The etch step SF4(g) → F (on 1 Ga) + SF3 (on 1 P) (SF4 breaking its S-F bond) on bare GaP(110) (1.25 nm² cell) was studied in rev-vdW-DF2//r²SCAN+rVV10 (remark: not checked against measurements), where its product energy with respect to the separated reactants equals -0.78 eV.

Within harmonic transition-state theory on optB88-vdW//rev-vdW-DF2, the reaction SiBrCl3* → SiBrCl2* + Cl* on Si/Ti-terminated C54-TiSi2(131) (axes a < b < c) (remark: the same calculation in rev-vdW-DF2 missed its lab check on barriers) is found to have a log10 k_fwd (s⁻¹) at 200 °C of 12.7, a log10 k_fwd (s⁻¹) at 300 °C of 12.7, a log10 k_fwd (s⁻¹) at 400 °C of 12.7, a log₁₀(k_−1/s⁻¹), reverse step, per site with θ = 1 for each reacting adsorbate, T = 300 °C of -10.1 and a log10 of the reaction probability per incident gas molecule at 300 °C of 0.0.

Fe at the Mo(110)/β-Si3N4(0001) coincidence interface (substituting for Mo 1.0 Å from the interface plane, one solute atom per 1.05 nm², matched at 15:2 surface cells, rotated by 19.5°, Si3N4 strained by 3.6% and 1.5%) was studied in r²SCAN (remark: not checked against measurements; an idealized interface, with no sites tried inside the Si3N4), where its segregation energy ΔE_seg from a bulk Mo substitutional site (negative if bound) equals -0.22 eV.

Within r²SCAN+rVV10, a wurtzite-type Ga0.67Sc0.33N(0001) capacitor with N-terminated ZrN(111) electrodes at zero bias (8 cation planes thick, ordered alloy with zigzag chains of the rarer cation, rock-salt ZrN strained to fit the film, abrupt single-domain model, planes counted from the interface that the polarization points away from) (remark: not checked against measurements; an electrode reconstructed) is found to have a cation–anion polar displacement along the film normal in cation plane 7 of 0.53 Å and a cation–anion polar displacement along the film normal in cation plane 8 of 0.54 Å.

An indium–indium defect pair (In_Si–In_Si) in diamond cubic silicon (Fd-3m) (in its lowest form at each charge) was studied in DD-r²SCAN, where its algebraically smallest eigenvalue of P_ij, the elastic dipole tensor, in the 0 charge state (positive if the crystal expands) equals 3.4 eV, its median of the three elastic dipole tensor eigenvalues for the defect with charge 0 (positive when the crystal tends to expand) equals 19.3 eV and its P_1 in the 0 charge state (elastic dipole principal values ordered P_1 ≥ P_2 ≥ P_3, positive for dilatation of the crystal) equals 19.3 eV.

the reaction Rh(cyclo[CH2CHCHCHCHCH])(EtCp)* → Rh(EtCp)* + cyclo[CH2CHCHCHCHCH]* on Rh(100) was studied in optB88-vdW//rev-vdW-DF2 (remark: this method puts whole depositions too far uphill; an adsorbate's ring lies on the surface, and has nearly left its metal), where its reaction energy with each species adsorbed separately equals 0.00 eV.

Within ωB97M-V/SMD//B3LYP-D4, the aqueous oxidation of the Ge-Ge bond of GeH3-GeH3 (a cluster model of germanium) by H2O2 with HCl (3 further explicit waters, etchant at 1 mol/L, its parts already together, one-step oxidation) (remark: this method missed its lab check; probably too high, as this functional overestimates saddles with a long O-O bond; ωB97M-V's barriers for Ge and SiGe are far above those from measured etch rates) is found to have a gas-phase electronic contribution to ΔG‡ at 25 °C of 88.6 kJ/mol, a continuum solvation contribution to the Gibbs energy of activation at 25 °C of 20.9 kJ/mol, a ZPE correction to the activation free energy at 25 °C of -3.0 kJ/mol, a ΔH‡_thermal (25 °C, excl. ZPE) of 2.8 kJ/mol and an entropy correction (-TΔS) to the Gibbs activation energy at 25 °C of 43.4 kJ/mol.

Within ωB97M-V/SMD//B3LYP-D4, the aqueous cleavage of the In-O bond of In(OH)2(H2O)-OSn(OH)3 (a cluster model of an oxide of In, Ga, Zn or Sn, such as IGZO or ITO) by H3PO4 (3 further explicit waters, etchant at 1 mol/L, a path on which the metal first binds the new group) (remark: this method missed its lab check; includes the metal's uptake of water; the metal may hold too few waters; forms with a further bridge, which can be much lower, were left out) is found to have a Gibbs energy change ΔG for forming the prereaction complex from the separated reactants at 25 °C of -112.0 kJ/mol, a ΔG of TS1 for In-O bond formation at 25 °C with respect to the separate reactants of -107.4 kJ/mol, a relative free energy of TS2 at 25 °C (In-O cleavage, separated reactants taken as zero) of -99.5 kJ/mol and a Gibbs free energy change from the separated reactants to the product complex at 25 °C of -113.7 kJ/mol.

Within r²SCAN, an In atom (with a share of the trapped electrons; neighbours O at 2.09, 2.15, 2.19 and 2.45 Å; nearest metal Zn at 2.65 Å; 1.82 Å from the defect) at an O vacancy holding one H (charge -1; as H on metal; the missing O was bonded to 2 In, 1 Ga and 1 Zn; nearest metals In at 1.8 Å, Zn at 1.9 Å, Ga at 2.3 Å, In at 2.6 Å and Zn at 3.0 Å) in amorphous InGaZnO4 (remark: such values missed their lab check, which had only other elements; a learned potential made the glass; it may ionize in a larger cell; metals trap two of the electrons, and in HSE06 such forms are almost never as stable as charge +1) is found to have a ¹¹⁵In C_Q of -300 MHz and an EFG tensor asymmetry of 0.28.

A zirconium–lutetium defect pair (Zr_Hf–Lu_Hf) in monoclinic hafnium oxide (charge 0, spin 1/2, about C1 symmetry, nucleus: O with 2 Hf at 2.00 to 2.09 Å and 1 Lu at 2.14 Å, 2.86 Å from the atom with the most spin) was studied in HSE, where its integrated p spin density inside the atomic PAW sphere equals 0.021 electrons.

The ligand transfer Cl* + CH3COOH → CH3COO* + HCl, which hands CH3COO to a top Ni atom (originally bonded to 5 Cl) on (10-14) facet of NiCl2 (1.44 nm² cell) was studied in r²SCAN+rVV10, where its length of the newly formed O-Ni bond in the product equals 2.03 Å.

Within PBEsol ΔSCF on r²SCAN+rVV10 geometries, an O atom (in CO; bonded to C) of the adsorbed product of the step CoCp(CO)2 → Co(C5H5)(CO)* + CO* on bare Pd(111) (coverage 0.95 per nm²) (remark: its lab check passed, but had no case like this; may be in another magnetic state; the product may have lower forms) is found to have a BE(O 1s) relative to the Fermi edge with single-line experimental calibration of 530.84 eV.

The reaction Al-O + NH3 → Al-NH2 + H-O of one molecule with one Al-O bond in glassy Al2SiO5 (at one 1.7 Å bond picked for a low transition state, with the attacked Al bonded to 4 O, and the leaving O to 2 Al at an angle of 126° to the bond) was studied in r²SCAN+rVV10 (remark: this method missed its lab check on reaction energies; a learned potential made the glass; other bonds change too; the search is unsure in glasses with a metal; the attacked bond doesn't fully break), where its ΔG of reaction at 25 °C, 1 bar per gas equals -0.36 eV, its ΔG of reaction at 400 °C, 1 bar per gas equals 0.30 eV and its ΔG of reaction at 900 °C, 1 bar per gas equals 1.13 eV.

1.4×10²¹ cm⁻³ Sn-doped InAlP2 (P-4m2 host, In-site dopant fraction 12.5%) (ordered alloy, periodic array of neutral dopants, at the undoped r2SCAN lattice, no spin-orbit coupling) was studied in LAK on r²SCAN geometries (remark: not checked against measurements; its carriers are neither clearly free nor bound), where its CBM weight on Sn equals 11 % and its minority-minus-majority spin splitting of the conduction band minimum (CBM) equals 0.047 eV.

A tellurium substitutional on oxygen (Te_O) in c-indium oxide (net spin 1 μB at charge +5 and 0 μB at charge +4) was studied in HSE (remark: one charge is never the lowest (negative U); it has rearranged away from the named sites; an unsure charge correction), where its ε(4+/5+) − E_v equals 0.53 eV and its E_c − ε(4+/5+) equals 2.07 eV.

One He atom in glassy As2Se3 (at one cell's lowest site, centred 3.1 Å from the nearest atom of the undisturbed glass, closest contact He to As 3.20 Å, at rest) was studied in r²SCAN+rVV10 (remark: a learned potential made the glass), where its helium partial charge from Bader analysis equals -0.02 e, its max. atomic displ. (host atoms) equals 0.26 Å and its energy cost of deforming the glass equals 0.01 eV.

Within rev-vdW-DF2, subsurface O interstitial in Ru(10-11) (1.5 O atoms/nm², most stable site 2.15 to 4.3 Å deep) is found to have a height of the oxygen atom over the uppermost atoms of the pristine surface of -3.49 Å, a nearest-neighbor O–Ru distance of 1.89 Å and a Bader charge of the oxygen atom of -0.92 e.

hydrogen transfer from adsorbed SiHI3 to the Si-terminated (10-11) surface of hexagonal MoSi2 to form adsorbed SiI3 was studied in harmonic transition-state theory on optB88-vdW//rev-vdW-DF2 (remark: the same calculation in rev-vdW-DF2 missed its lab check on barriers; the saddle is mainly another motion than the bond's breaking; further bonds break past the saddle), where its log10 k_fwd (s⁻¹) at 200 °C equals 11.4, its log10 k_fwd (s⁻¹) at 300 °C equals 11.7, its log10 k_fwd (s⁻¹) at 400 °C equals 11.9 and its log10 of the reaction probability per incident gas molecule at 300 °C equals 0.0.

Within r²SCAN+rVV10, the initially bare amorphous Al2O3 surface at an adsorbed HBr coverage of 9.9 nm⁻² (1.11 nm² cell) (remark: a rebuilt layer, which a real surface needn't reach; from a provisional projection; one patch of a glass that a learned potential made) is found to have a mean H-O ICOHP for added H bonded to 1 O of -8.96 eV and an ICOBI bond index of the H–O bonds, averaged over added H with O coordination number 1 of 0.73.

the Mo(110)/w-Al0.67Sc0.33N(0001)/Mo(110) capacitor in short circuit (8 cation planes thick, ordered alloy with zigzag chains of the rarer cation, bcc Mo strained to fit the film, abrupt single-domain model, with 1/3 N removed and 1/3 O added for each outermost cation at its top interface, polarized toward the top interface) was studied in r²SCAN+rVV10 (remark: the same calculation in HSE06 missed its lab check), where its n-type Schottky barrier with polarisation pointing away from the interface equals 1.01 eV, its electron Schottky barrier height with polarization pointing toward the interface equals 0.86 eV, its hole injection barrier at the electrode from which the polarization points away equals 2.27 eV and its p-type SBH (polarization into the interface) equals 2.42 eV.

an extra Ba atom in porous organosilicate glass (SiCOH) with two methyl groups to three Si (charge 0, mean over cells' lowest sites) was studied in HSE06 on r²SCAN geometries (remark: not checked against measurements; the glass is a bond-switching model), where its incorporation energy relative to an isolated Ba atom equals -1.70 eV.

Within PBEsol ΔSCF on HSE06 geometries, a Hf atom (bonded to 7 O at 2.03 to 2.22 Å; 2.1 Å from the defect's centre; 6.1 Å into the amorphous HfO2 from the other interface) at an O vacancy (charge +2; 4.4 Å into the amorphous HfO2 from the interface) in a stack of amorphous HfO2 on amorphous In3GaZn2O8 (remark: atoms' shifts narrowly missed their lab check; one small model of the interface; includes a wider rearrangement of the stack; atoms move off their sites; the defect has rebonded away from its first site; the frozen core made Hf's shifts 21% too large in test molecules) is found to have a Hf 4f XPS peak shift toward higher binding energy from the average position inside the amorphous HfO2 before the defect is introduced of 0.21 eV, a Hf 4f initial-state shift with respect to the average binding energy in the interior of the amorphous HfO2 without the defect of 0.24 eV and a screening contribution to the Hf 4f binding-energy shift with respect to the average inside the a-HfO2 without the defect of -0.03 eV.

Within r²SCAN, H interstitial in amorphous In-Ga-Sn-O (In:Ga:Sn = 1:1:1) (Fermi level at the conduction band minimum, against ½H2) (remark: a learned potential made the glass; not checked against measurements) is found to have a formation energy spread (1σ) over sites at charge +1 of 0.23 eV and a width (standard deviation) of the distribution of formation energies over sites for charge -1 (hydride centers only at -1) of 0.34 eV.

An O atom (neighbours Zn at 1.93 Å (which has 4 O), In at 2.08 Å (4 O), In at 2.10 Å (5 O); 2.38 Å from the defect) at an O vacancy holding two H (charge 0; as two H on metals; the missing O was bonded to 2 In and 1 Ga; nearest metals Ga at 1.8 Å, In at 2.1 Å, In at 2.5 Å, Ga at 3.0 Å and Zn at 3.0 Å) in amorphous In-Ga-Zn oxide (In:Ga:Zn = 2:3:1) was studied in r²SCAN ΔSCF (remark: not checked against measurements; a learned potential made the glass), where its ΔE_B(O 1s) with respect to the pristine-film O average equals 0.00 eV.